crystal  symmetry  theory  remark  avg. NN distance at the V site (4 neighbors) [angstrom]
VSi5C5Sn  Cm  GGA-PBEsol  -  2.256
V4GeSn3  P2/m  r²SCAN  doubtful  2.568